DFT results

| crystal | system | theory | work function [eV] |
|---|---|---|---|
| SbSe2 | 2D sheet | r2SCAN+rVV10 | 5.48 |